model SiOCH: methylated a-SiO2, 2.8 Si-CH3 nm⁻², 1.4 OH nm⁻², reaction OH* + Si(OH)(OtBu)3 → C12H27O4Si* + H2O (Si(OH)(OtBu)3 = tris(tert-butoxy)(hydroxy)silane), 1.45 nm² supercell
functional: r2SCAN+rVV10
remark: one patch of a glass that a learned potential made; the slab may have a lower form
Bader charge of the reacting Si atom at the transition state: 3.36 e
Bader charge of the reacting H atom at the transition state: 0.64 e